Q: What does r2SCAN+U give for rhombohedral ScVO$_{3}$ (space group No. 148)?
A: The effective density of states in the valence band at room temperature is 1.4e+21 cm⁻³, the valence-band separation E$_{v1}$ − E$_{v2}$ within the VBM spin channel is 0.00 eV and the separation of the valence-band edges of the two spin channels is 2.41 eV.